rev-vdW-DF2 gives Al-terminated RuAl(100) with one Al atom in the surface plane replaced by Sc a h_Sc above the clean-surface top atomic plane of 0.29 Å, a Δr(Sc) relative to the lattice site of 0.29 Å, a nearest Sc–Ru separation of 2.61 Å, a nearest Sc–Al separation of 3.05 Å, a Bader effective charge of Sc of 1.29 e and a maximum displacement of the host atoms of 0.05 Å.

ωB97M(2) with measured sublimation enthalpies gives the reaction Ru(hfac)2(CO)2(g) + 11 Zn(C2H5)2(g) → Ru(s) + 11 Zn(g) + 25 C2H4(g) + 6 CO(g) + 12 HF(g) (hfac: hexafluoroacetylacetonate) (remark: the same calculation in ωB97M-V missed its lab check) a 298 K reaction enthalpy of 21.57 eV.

HSE06 predicts that H at an O vacancy near the interface of SiO2 with Si-strained Si0.75Ge0.25(001) (0.4 Å into the amorphous SiO2 from interface 1) (remark: one site in one model) has a total spin magnetization in charge state +1 of 0.00 Bohr magnetons, a nearest-neighbor distance of the H atom, to Si, charge state +1 of 1.566 Å and a partial charge of the hydrogen atom from intrinsic atomic orbitals, charge state +1 of -0.24 e.

ωB97M-V/SMD//B3LYP-D4 gives the aqueous oxidation of the Ge-Sn bond of GeH2(OH)-SnH3 (a cluster model of GeSn) by H2O2 (3 further explicit waters, etchant at 1 mol/L, multistep oxidation) (remark: this method missed its lab check) a ΔE‡_elec(gas) contribution to ΔG‡ (25 °C) of 82.7 kJ mol⁻¹, a ΔΔG‡_solv (continuum model, 25 °C) of 5.9 kJ mol⁻¹, a zero-point correction to the Gibbs free energy barrier at 25 °C of -5.1 kJ mol⁻¹, a finite-temperature enthalpy correction to the Gibbs free energy barrier (without ZPVE) at 25 °C of 4.2 kJ mol⁻¹ and an entropic contribution (−TΔS‡) to the Gibbs free energy of activation at 25 °C of 40.5 kJ mol⁻¹.

r2SCAN gives Mo migration by the interstitial mechanism in Si2N2O (space group Cmc21) (path: the lowest for long-range travel along one line, charge +2) (remark: a rival form or path lies close; not checked against measurements) a pressure derivative of the migration barrier, dE_m/dP of -0.5 Å³.

r2SCAN predicts that an O atom (bonded to 4 In; 2.61 Å from the defect) at an O vacancy holding one H (charge -1; as H on metal; the missing O was bonded to 3 In; nearest metals In at 1.7 Å, In at 1.9 Å, In at 2.3 Å, Zn at 3.0 Å and In at 3.8 Å) in amorphous indium zinc oxide with an atomic In:Zn ratio of 5:1 (remark: not checked against measurements; a learned potential made the glass; it may ionize in a larger cell; metals trap two of the electrons, and in HSE06 such forms are almost never as stable as charge +1; without the cell's charged background, about 0.2 eV higher per unit of positive charge; with the core hole its sign may differ) has an O 1s BE shift (initial state only) vs. mean O BE of the defect-free film of -0.10 eV and an O 1s binding energy shift in the initial-state approximation, relative to the same atom without the defect of -0.29 eV.

DD-PBE0 on HSE06 geometries predicts that the N self-interstitial complexed with an Y atom occupying an Al lattice site (N_{i}–Y_{Al}) in aluminum nitride (charge 0, spin 1/2, about Cs symmetry, nucleus: N with 4 Al at 1.85 to 1.91 Å, 2.72 Å from the atom with the most spin, mean of 2 alike) has an isotropic part of the nitrogen-14 hyperfine tensor of 1.49 MHz, a dipolar hyperfine coupling T of ¹⁴N (A∥ = A_iso + 2T) of 0.67 MHz, a ¹⁴N NQCC of -0.71 MHz and a spin-up minus spin-down electron count in the atom's Voronoi cell of 0.010 electrons.

HSE06 gives a near-interface hydrogen interstitial in Al2O3/4H-SiC(0001) (5.1 Å into the 4H-SiC from interface 2, the C face, (000-1), of 4H-SiC against Al2O3, bonded to 1 C + 1 Si at charge +1, bonded to 3 Si at charge -1) (remark: one site in one model; a metastable level; this method missed its lab check; includes rebonding) a fixed-geometry -1 → 0 level above the valence-band edge of 4H-SiC of 0.54 eV, a relaxation energy after the vertical transition from charge -1 to 0 of 0.70 eV and a mass-weighted atomic displacement on charge capture or emission, ΔQ (0/-1) of 4.8 amu^½ Å.

rev-vdW-DF2 gives Ni(Me-amd)2 adsorbed on Ni/Si-terminated NiSi(010) (axes b < a < c) (Me-amd: N,N'-dimethylacetamidinate) (remark: the surface itself rearranges; some starts fell apart, so it may be short-lived) an adsorption zero-point energy difference, adsorbed minus free state of 0.11 eV, a total net Bader charge summed over the adsorbate atoms of -1.24 e, a work-function difference between the surface with and without the adsorbate, one adsorbate per 1.73 nm² of -1.54 eV and an upper end of the adsorbate's harmonic vibrational spectrum of 3074 1/cm.

LDA gives a HfSSe (S-Hf-Se from the bottom) on ZrS2 bilayer with the ZrS2 layer on AbC and the HfSSe layer on BcA sites (sites lettered from the bottom, anions in capitals, strained to a common lattice) (remark: not checked against measurements) an energy of the valence band top measured from the vacuum level above of -5.808 eV and a conduction band minimum relative to the top vacuum level of -5.655 eV.

HSE06 on r²SCAN geometries predicts that F-43m ZnTe with [I_Te] = 1.1×10²¹ cm⁻³ (6.25% of Te sites) (periodic array of neutral dopants, at the undoped r2SCAN+rVV10 lattice, no spin-orbit coupling) (remark: not checked against measurements) has a VBM shift upon doping, with host-core alignment of -0.106 eV, a band-unfolding weight of the VBM state of 96 %, an I share of the VB edge of 2.1 %, an EC(doped) − EC(undoped) with the host cores aligned of -0.120 eV, a conduction-band-edge spectral weight after doping of 99 % and a percentage contribution of iodine to the conduction band minimum (CBM) of 2.9 %.

rev-vdW-DF2 gives the reaction NiCp(NO)* → Ni(cyclo[CCHCHCHCH])(NO)* + H* on Al/Ni-terminated NiAl(110) precovered with 22.4 Ni per nm² (0.94 nm² cell) (remark: this method missed its lab check on clean surfaces' barriers; the surface itself rearranges; the layer rearranges into a higher form than its reference, and a lower one may exist) a transition-state energy referenced to the vapor-phase reactant of -2.63 eV.

RPBE on r²SCAN geometries gives Os migration by the vacancy mechanism in NbN (space group P-6m2) (on Nb's site, paired with a vacancy of Nb) (remark: not checked against measurements; activation energies built on it missed their lab check) an in-plane migration barrier, (001) plane of 3.48 eV, an Em (3D), upper bound of 4.09 eV and a highest saddle-point energy for solute jumps, relative to the most stable solute–vacancy pair of 3.22 eV.

HSE06 at r²SCAN's lattice gives C on Si's site next to P on Si's site in 3C-SiC (space group F-43m) (3C polytype, charge +1, Cs symmetry) an average distance between the defect C atom and 4 neighboring C atoms of 1.674 Å and an average P–C bond length over 4 bonds to the defect P of 1.837 Å.

LDA gives monoclinic (P21/c) HfO2 with La on 3.12% of cation sites and H on 1.56% of anion sites (stress-free, one quasi-random Hf31LaO63H cell) (remark: not checked against measurements) a calculated energy gap (counting any defect levels) of 4.0 eV.

r²SCAN+rVV10 on rescaled r²SCAN geometries gives H bound to the Ti vacancy in hexagonal pentatitanium trisilicide (space group P63/mcm, hexagonal) (the lowest of the inequivalent Ti sites, H next to 5 Ti) (remark: not checked against measurements; includes the vacancy's move to another kind of site; a site further from the vacancy may bind it more) a binding energy of interstitial hydrogen to the vacancy excluding ZPE (positive for attraction) of -0.48 eV and an energy released when the vacancy captures an interstitial H atom (positive if exothermic, with r²SCAN zero-point correction) of -0.50 eV.

HSE06 gives a Zr atom occupying a Si lattice site complexed with a Ga atom occupying a Si lattice site (Zr_{Si}–Ga_{Si}) in low quartz (silica) (charge 0, spin 1/2, about C1 symmetry, nucleus: Si with 4 O at 1.61 to 1.63 Å, 3.21 Å from the atom with the most spin) (remark: HSE06, which gave the structure, may spread the hole too far) a spin-up minus spin-down electron count in the atom's Voronoi cell of 0.000 electrons.

PBE0-D3(BJ)/SMD//B3LYP-D4 predicts that aqueous-phase Si–N bond cleavage by H2O in the silicon nitride model cluster Si(NH2)2(OH)-NHSiH3 (6 further explicit waters, in pure water, associative path) (remark: this method missed its lab check; the change with temperature is unreliable; ωB97M-V's Si-N barriers are far below those from measured etch rates) has a log10 of the Eyring rate constant per bond (s⁻¹) in pure water at 80 °C of 4.8 and a log10 of the Eyring rate constant per bond (s⁻¹) in pure water at 160 °C of 4.5.

r²SCAN+rVV10 predicts that the reaction O-H* + Ta(NMe2)5 → O-Ta(NMe2)4* + HNMe2 (first ligand exchange) on hydroxylated monoclinic ZrO2(001) with 7.5×10¹⁴ cm⁻² bridging OH groups (1.07 nm² cell) (remark: this method missed its lab check on barriers; crowded by its periodic images) has a barrier height referenced to the adsorbed state of 0.16 eV, an ETS − E(separated reactants) of -1.02 eV and a reverse barrier from the adsorbed products of 0.66 eV.

LAK on r²SCAN geometries predicts that an O atom (bonded to 4 Zn at 1.91 to 1.99 Å) in amorphous In-Zn oxide (In:Zn = 1:3) (defect-free, quenched sample 7) (remark: such values missed their lab check; a learned potential made the glass) has an oxygen-17 quadrupolar coupling C_Q of 2.78 MHz.

r²SCAN+rVV10 gives a Wulff-shaped particle of θ (C2/m) Al2O3 (with water at a chemical potential of -1.0 eV from a free molecule's energy at 0 K, from bulk and surface energies alone) (remark: this method missed its lab check; rough under about 2 nm) an equivalent sphere diameter below which it is more stable than the α (corundum, R-3c) phase (at that phase's density) of 0.97 nm.

r²SCAN+rVV10//rev-vdW-DF2 gives the reaction Mo(N(CH3)2)4* → Mo(N(CH3)2)3* + N(CH3)2* on Mo(321) precovered with 10.8 O per nm² (1.67 nm² cell) (remark: the same calculation in rev-vdW-DF2 missed its lab check on clean surfaces' barriers; the barrier may be far too high, as the path may not begin at the reactant's lowest pose; the layer rearranges into a higher form than its reference, and a lower one may exist) a transition-state energy referenced to the vapor-phase reactant of -2.90 eV.

r²SCAN with a full core hole gives the mean spectrum of 64 random O atoms in a-InGaZnO (In:Ga:Zn = 1:4:1) (defect-free, 1 eV broadening, energy scale calibrated to ZnO's measured peak) (remark: such values missed their lab check; a learned potential made the glass) an O K-edge absorption threshold (taken at a cross-section of 0.25 Mb) of 532.41 eV, a center of gravity of the O K-edge absorption from 528 to 548 eV of 538.72 eV and an O K-edge absorption peak energy (single peak) of 534.8 eV.

TASK on r²SCAN geometries predicts that I-substituted β-Ga2O3 (C2/m, I on O sites, I/(I+O) = 5.56 at.%, 3.2×10²¹ cm⁻³) (periodic array of neutral dopants, site beside 3 Ga (1 of them tetrahedral), at the undoped r2SCAN lattice, no spin-orbit coupling) (remark: not checked against measurements; the valence band edge is ill-defined) has a calculated mean energy of the I p level in the gap above the valence band edge of 0.71 eV, a calculated bottom of the I p level in the gap, above the valence band edge of -0.17 eV, a calculated top of the iodine p in-gap level with respect to the valence-band top of 1.22 eV, an electron filling of the iodine p level in the bandgap of 100 % and an I share of the in-gap I p level of 40 %.

transition-state theory on r²SCAN+rVV10 gives the reaction O-H* + ZnEt2 → O-ZnEt* + C2H6 (first ligand exchange) on OH/H-terminated Ge(100)-(2×1), one of each per dimer, with all OH groups on the same side of the dimer row (1.28 nm² cell) (remark: this method missed its lab check on barriers) a log10 of the rate constant in s⁻¹ from the adsorbed state at 100 °C of 3.9, a log10 of the rate constant in s⁻¹ from the adsorbed state at 200 °C of 5.6, a log10 of the rate constant in s⁻¹ from the adsorbed state at 300 °C of 6.8 and a log10 of the rate constant in s⁻¹ from the adsorbed state at 400 °C of 7.6.

HSEsol gives a Sc atom occupying a Mg lattice site complexed with a Li atom occupying a Mg lattice site (Sc_{Mg}–Li_{Mg}) in magnesium oxide (in its lowest form at each charge) (remark: not checked against measurements) an Ω_rel at q = 0 of 2.8 Å³, a minimum dE_f/dε over defect orientations for biaxial tensile strain in the (001) plane, charge state 0 of -45 meV/%, a maximum dE_f/dε over defect orientations for biaxial tensile strain in the (001) plane, charge state 0 of -37 meV/%, a dE_f/dε for uniaxial stress ∥ [110] (ε > 0 in tension, q = 0, min. over orientations) of -21 meV/% and a dE_f/dε for uniaxial stress ∥ [110] (ε > 0 in tension, q = 0, max. over orientations) of -15 meV/%.

LAK on r²SCAN geometries gives a Ga atom (with a share of the trapped electrons; neighbours O at 1.88, 1.88 and 1.90 Å; nearest metal In at 2.68 Å; 1.61 Å from the defect) at an O vacancy holding one H (charge -1; as H on metal; the missing O was bonded to 1 In and 2 Ga; nearest metals Ga at 1.6 Å, In at 1.7 Å, Ga at 2.1 Å, In at 3.5 Å and In at 3.6 Å) in amorphous In-Ga-Zn oxide (In:Ga:Zn = 4:1:1) (remark: such values missed their lab check; a learned potential made the glass; it may ionize in a larger cell; metals trap two of the electrons, and in HSE06 such forms are almost never as stable as charge +1; the sign means little, as η is near 1) a ⁷¹Ga quadrupole coupling C_Q (eQV_zz/h) of 11.9 MHz and a η (EFG) of 0.98.

HISS gives an O vacancy with added H and F near the interface of Al2O3 on GaN(0001) (0.8 Å into the amorphous Al2O3 from interface 1, the Ga face, (0001), of GaN against Al2O3) (remark: one site in one model; a lower structure may be missing; not checked against measurements) a ΔE of passivation with H2 and F2 molecular references at EF = E_midgap(GaN), negative = exothermic of -5.68 eV and a passivation reaction energy (negative if exothermic) from HF (Fermi level at mid-gap of GaN) of -2.64 eV.

r2SCAN predicts that interstitial H near the interfaces of the Si(001)/SiO2/ZrO2 stack (2.7 Å into the amorphous SiO2 from interface 3, the second interface of SiO2 with ZrO2, bonded to 1 O at charge +1, bonded to 1 Si at charge -1) (remark: one site in one model; the same calculation in HSE06 missed its lab check) has a +1/-1 CTL with respect to the VBM of Si of 0.41 eV.

harmonic transition-state theory on RPBE//rev-vdW-DF2 predicts that Al(CH3)2I(ads) → Al(CH3)2(ads) + I(ads) on Al/Cu-terminated η2-CuAl(001) in the b < c < a axis setting has a log10 of the forward rate constant in s⁻¹ at 200 °C of 8.8, a log10 of the forward rate constant in s⁻¹ at 300 °C of 9.5, a log10 of the forward rate constant in s⁻¹ at 400 °C of 10.0, a lg(k_rev/s⁻¹) at 300 °C, site-normalised, unit coverages of 9.6 and a log₁₀ of the surface reaction probability per collision from the gas phase at 300 °C of -2.5.

r²SCAN ΔSCF on r²SCAN+rVV10 geometries predicts that an O atom (bonded to 2 Si and Ge of the surface) of reacted O2 (split into O (on Si) and O (on Ge and Si)) on (100)-oriented Si0.5Ge0.5 with a bare surface (tilted dimers, p(2×2) superstructure) (coverage 0.82 per nm²) (remark: one random arrangement of the alloy; other products may be lower) has an EB(O 1s) (adsorbate-free surface E_vac = 0, calibrated to one experimental line) of 536.59 eV.

r2SCAN gives a Zn atom occupying a Ga lattice site complexed with a Sn atom occupying a Ga lattice site (Zn_{Ga}–Sn_{Ga}) in gallium arsenide (charge 0, atom: Zn with 4 As at 2.43 to 2.45 Å, part of the defect) a ground-state Bader charge of Zn of 0.55 e.